crystal & symmetry & case & theory & remark & result \\
\hline
single Ga impurity atom in fluorosilicate glass (FSG) (SiOF) with 7% F & - & charge state q = +3, electron chemical potential at midgap, average over the cells' most stable sites & DD-PBE0 on r2SCAN geometries & not checked against measurements; the glass is a bond-switching model & solution energy relative to a free gallium atom 2.95 eV \\
Si/Ti-terminated TiSi(210) with one Si atom 5.0 Å below the surface replaced by C & - & axes b < c < a & rev-vdW-DF2 & this method missed its lab check on pure metals & formation energy of substitutional C at the Si site with respect to CH$_4$(g) − 2 H$_2$(g) and Si(s) 2.81 eV \\
Me-amd adsorbed on Al-terminated θ-CuAl2(001) precovered with 10.9 Al per nm² & - & 1.46 nm² cell, Me-amd: N,N'-dimethylacetamidinate & optB88-vdW//rev-vdW-DF2 & the same calculation in rev-vdW-DF2 missed its lab check on clean surfaces & formation energy w.r.t. CH$_4$(g) + NH$_3$(g) + H$_2$(g) 2.22 eV; adsorption energy difference from the bare surface (positive if weaker) 0.04 eV \\
Ge2Si≡Si• center near the interface of HfO$_2$/SiO$_2$ with Si$_{0.75}$Ge$_{0.25}$(001) coherently strained to Si & - & 0.6 Å into the Si0.75Ge0.25 from interface 4, the lower (001) face of Si0.75Ge0.25 against SiO2, total charge 0, reaction: Si-H + HF → Si-F + H2 & r2SCAN+rVV10 & one path at one site in one model; the products have a lower arrangement; not checked against measurements & energy of the reaction end point, taking the isolated charge-neutral passivated site plus HF(g) as zero -0.57 eV \\
rutile TiO$_2$/HfO$_2$ (101) superlattice & - & alternating 2 and 1 cation layers, stress-free, space group P21/c & HSE06 on r2SCAN+rVV10 geometries & not checked against measurements; the rutile cell can't hold a distortion that may lower it & theoretical bandgap 3.71 eV \\
gaseous NC4H8 & - & name: the neutral radical of the pyrrolidino ligand & r2SCAN-D4//ωB97X-D3(BJ) & this method's mean absolute error is over its lab check's limit & EA (adiabatic) 0.45 eV \\
a-In-Zn-O (cation ratio In:Zn = 1:2) & - & Zn atom (bonded to 4 O; 3.55 Å from the defect) at an O vacancy (charge 0; the missing O was bonded to 2 In and 2 Zn; nearest metals Zn at 1.7 Å, In at 1.8 Å, In at 2.1 Å, Zn at 2.9 Å and Zn at 3.5 Å) & LAK on r2SCAN geometries & such values missed their lab check; a learned potential made the glass; it may ionize in a larger cell & C_Q (e²qQ/h) of ⁶⁷Zn 28.0 MHz \\
reduced-density amorphous InGaZnO$_4$ (ρ = 4.75 g cm⁻³) & - & O atom (bonded to 2 In and 2 Zn; 2.70 Å from the defect) at an O vacancy holding one H (charge +1; as H on metal; the missing O was bonded to 2 In, 1 Ga and 1 Zn; nearest metals Zn at 2.1 Å, Ga at 2.2 Å, In at 2.6 Å, In at 2.7 Å and Ga at 3.3 Å) & LAK on r2SCAN geometries & such values missed their lab check; a learned potential made the glass & oxygen-17 quadrupolar coupling C_Q -3.21 MHz \\
SiGe (space group F-43m) doped with 3.7×10²⁰ cm⁻³ P occupying 1.56% of the Ge sublattice & - & ordered alloy, periodic dopants in charge state q = 0, undoped lattice parameters from r2SCAN, w/o SOC & LAK on r2SCAN geometries & not checked against measurements & Fermi energy above the conduction band edge for jellium doping of the pure host to the same electron density 0.145 eV \\
gaseous CaF2⁺ & - & doublet, cation of: calcium difluoride & ωB97X-D3(BJ) & - & net atomic charge of calcium in the Hirshfeld scheme 1.32 e; charge on each fluorine atom by Hirshfeld partitioning -0.16 e; Hirshfeld spin population on the Ca atom -0.01; per-atom F Hirshfeld spin population 0.51 \\
bixbyite indium(III) oxide & Ia$\bar{3}$, No. 206 & Zr dopant on an In site, In(C2) site, q = +1 & PBEsol & - & radial distance R of the 2 nearest O atoms from Zr 2.07 Å; force constant k of the Zr–O stretch (2 nearest O atoms) 6.7 eV/Å²; Zr–O distance (3rd to 4th nearest O atoms) 2.09 Å; Zr–O bond-stretching force constant k (3rd–4th closest O atoms) 6.2 eV/Å²; zirconium–oxygen separation for the 5th to 6th closest neighbouring oxygen atoms 2.19 Å; k$_{stretch}$(Zr–O) for the 5th–6th nearest O 3.3 eV/Å² \\
dissociation of adsorbed CHCHCHCHCH into adsorbed CHCHCCHCH and H on Mo(110) & - & - & optB88-vdW//rev-vdW-DF2 & not checked against measurements & energy change of the surface reaction, each species adsorbed on its own -0.42 eV \\
carbon (C) & Fd$\bar{3}$m, No. 227 & Ru at an interstitial site & r²SCAN & the spin is unsure; a lower state may be missing & unpaired-spin count for q = +2 0.0; unpaired-spin count for q = +1 1; unpaired-spin count for q = -1 1; on-site magnetic moment of Ru in the +1 charge state, integrated over the PAW sphere 0.43 μ_B; on-site magnetic moment of Ru in the -1 charge state, integrated over the PAW sphere 0.12 μ_B \\
an adlayer of CN on Si-terminated HfSi(210) (axes b < c < a) & - & 1.07 nm² cell & r2SCAN+rVV10//rev-vdW-DF2 & not checked against measurements & coverage-dependent average formation energy per adsorbate, θ = 0.9 nm⁻², relative to CH$_4$, NH$_3$ and H$_2$ in the gas phase 2.16 eV; coverage-dependent average formation energy per adsorbate, θ = 1.9 nm⁻², relative to CH$_4$, NH$_3$ and H$_2$ in the gas phase 2.28 eV; coverage-dependent average formation energy per adsorbate, θ = 3.7 nm⁻², relative to CH$_4$, NH$_3$ and H$_2$ in the gas phase 2.34 eV; coverage-dependent average formation energy per adsorbate, θ = 5.6 nm⁻², relative to CH$_4$, NH$_3$ and H$_2$ in the gas phase 2.47 eV; coverage-dependent average formation energy per adsorbate, θ = 13.1 nm⁻², relative to CH$_4$, NH$_3$ and H$_2$ in the gas phase 3.59 eV \\
gaseous V(NEtMe)4 & - & name: tetrakis(ethylmethylamido)vanadium & PBE0-D3(BJ)//ωB97X-D3(BJ) & not checked against measurements & IE_v 6.52 eV; adiabatic ionization energy 5.75 eV; EA (adiabatic) 0.52 eV; vertical detachment energy of the anion 1.01 eV \\
O-deficient site (V_O) with added S close to the a-Al$_2$O$_3$/a-InGa$_3$Zn$_2$O$_8$ interface & - & 0.7 Å from interface 1 on the amorphous Al$_2$O$_3$ side & HSE06 & one site in one model; includes a wider rearrangement of the stack; not checked against measurements & binding energy with respect to atomic S (positive = exothermic binding), q = +1 → +1 3.12 eV \\
*AlH(CH$_3$)$_2$Br + *TiBr$_3$ → *Ti(CH$_3$)Br$_3$ + *AlH(CH$_3$)Br on Al-terminated Al$_3$Ti(110) & - & - & RPBE//rev-vdW-DF2 & the program warned about an electronic state & E$_a$ relative to separately adsorbed reactants 0.61 eV \\
gas-phase dissociative electron attachment e⁻ + InMe(OH)2 → InMe(OH) + OH⁻ & - & - & PBE0-D3(BJ)//ωB97X-D3(BJ) & not checked against measurements & thermodynamic threshold energy at 0 K 2.00 eV \\
SiH$_4$ adsorbed on α-cristobalite SiO$_2$(101) with 4.9 Cl per nm² & - & coverage 0.61 × 10¹⁴ cm⁻², molecular state & RPBE-D3//r2SCAN+rVV10 & not checked against measurements & adsorption energy E$_{ads}$ (negative = exothermic) -0.19 eV \\
polar orthorhombic (Pca21) Hf0.5Zr0.5O2 with Gd on 6.25% of the cation sites and compensating vacancies on 1.56% of the O sites & - & (111) film at 0% biaxial strain, one quasi-random Hf15Zr15Gd2O63 cell, single domain, axis 1 the long one and 3 along the polarization as counted from fluorite & r²SCAN & not checked against measurements & effective d$_{33}$ of a film clamped by its substrate, along the film normal -2.45 pm/V \\
the second intermediate in the aqueous cleavage of the Si-N bond of Si(NH2)(OH)2-NHSiH3 (a cluster model of silicon nitride) by water & - & 3 further explicit waters, in pure water, associative path; at this point: adduct & B3LYP-D4/C-PCM & - & silicon–nitrogen separation along the bond to the leaving group 1.964 Å \\
amorphous In-Ga-Zn oxide (In:Ga:Zn = 1:3:2) & - & O atom (bonded to 1 In, 1 Ga and 1 Zn; 2.70 Å from the defect) at interstitial H (charge -1; as H on metal; nearest metals Zn at 1.7 Å, Zn at 1.7 Å, Zn at 2.4 Å, Zn at 3.1 Å and In at 3.1 Å) & r²SCAN & not checked against measurements; a learned potential made the glass; usually not the lowest form at this charge; without the cell's charged background, about 0.2 eV higher per unit of positive charge; with the core hole its sign may differ & initial-state ΔBE(O 1s) vs. the O mean in the defect-free film -0.07 eV; ΔE$_B$(O 1s, initial state) with respect to the same site in the defect-free cell -0.13 eV \\
SiMe4 adsorbed on W(110), with half a layer of O in threefold hollows (2×1) & - & coverage 0.88 × 10¹⁴ cm⁻², molecular state & r2SCAN+rVV10 & - & surface deformation energy 0.00 eV; ΔE$_{def}$ of the adsorbate 0.01 eV; adsorbate-surface interaction energy relative to the deformed fragments -0.51 eV; nonlocal dispersion contribution to the adsorption energy -0.39 eV \\
gaseous trimethylarsine (AsMe3) & - & As atom (bonded to 3 C), in the isolated-molecule limit & PBEsol ΔSCF on r2SCAN+rVV10 geometries & its lab check passed, but lacked some of these elements & As 3d5/2 XPS peak shift in binding energy, referenced to As with 3 bonded H neighbours in AsH$_3$ vapour -1.17 eV \\
amorphous multicomponent oxide with In, Ga and Zn cations in a mole ratio of 1:1:4 & - & Ga atom (bonded to 4 O; 3.43 Å from the defect) at interstitial H (charge -1; as H on metal; nearest metals Zn at 1.6 Å, Zn at 1.8 Å, In at 2.9 Å, Zn at 3.0 Å and In at 3.3 Å) & r²SCAN & such values missed their lab check; a learned potential made the glass; usually not the lowest form at this charge & ⁷¹Ga quadrupolar coupling constant C_Q -18.0 MHz; electric field gradient asymmetry parameter 0.08 \\
electron-attachment-induced fragmentation of vapor-phase MoOClBr into MoClBr⁻ and neutral O & - & - & B2GP-PLYP-D3(BJ)//ωB97X-D3(BJ) & not checked against measurements & thermodynamic threshold energy at 0 K 4.43 eV \\
tBuOH adsorbed on fluorinated α-Al2O3(0001), with 15.3 bridging F per nm² & - & coverage 0.73 per nm², intact & ωB97M-V//r2SCAN+rVV10 & not checked against measurements & adsorption energy E$_{ads}$ (negative = exothermic) -0.38 eV \\
otherwise H-passivated (110) surface of Si & - & gain peak (mostly the Si-H stretch of SiH2 bonded to Ge and Si) in the infrared difference spectrum (after less before, reacting groups only, field normal to the surface, 20 cm-1 line width) of the step Si2H6(g) → Si2H5* + H* (at two bonded surface atoms (bare Ge and bare Ge)), cell covering 1.3 square nanometres & r2SCAN+rVV10 & not checked against measurements; this method's intensities are noisy on Si and Ge, and weak ones by twofold or more; the product may have lower forms & ΔI$_{IR}$ gained per cell (equal-height single line) 9.2 km/mol \\
HCl/β-Si$_3$N$_4$(10$\bar{1}$0) (3.0 molecules nm⁻² adsorbed on the clean surface) & - & simulation cell with a 1.32 nm² cross-section parallel to the surface & r2SCAN+rVV10 & a rebuilt layer, which a real surface needn't reach & shift of the vacuum level from the unmodified surface, relative to the potential deep in the slab -0.44 eV \\
initially bare Si0.5Ge0.5(100), with buckled dimers (p(2×2)), after adsorbing 1.6 HCl per nm² & - & simulation cell with a 1.23 nm² cross-section parallel to the surface & r2SCAN+rVV10 & one random arrangement of the alloy; this method missed its lab check on level shifts & E$_{VBM}$ − E$_{vac}$ for the upper half of the slab -5.46 eV; lowest unoccupied eigenvalue of the upper half of the slab, aligned to the vacuum level -4.91 eV \\
ZnO (wurtzite), Be content 50% of cation sites & - & no applied stress, one SQS realization with cell contents Zn$_{24}$Be$_{24}$O$_{48}$ & r2SCAN+rVV10 & - & ECN(Zn) 4.0; d$_{mean}$(Zn), bond length 1.941 Å; ECN(Be) 3.9; d$_{mean}$(Be), bond length 1.679 Å; ECN(O) 3.3; d$_{mean}$(O), bond length 1.756 Å \\
a-In-Ga-O (cation ratio In:Ga = 3:1) & - & O atom (bonded to 2 In and 2 Ga; 3.54 Å from the defect) at an O vacancy holding one H (charge -1; as H on metal; the missing O was bonded to 3 In and 1 Ga; nearest metals In at 2.1 Å, Ga at 2.2 Å, In at 2.5 Å, In at 2.7 Å and In at 3.7 Å) & HSE06 on r2SCAN geometries & such values missed their lab check; a learned potential made the glass; it may ionize in a larger cell; metals trap two of the electrons, and in HSE06 such forms are almost never as stable as charge +1; the sign means little, as η is near 1 & oxygen-17 quadrupolar coupling C_Q 1.78 MHz \\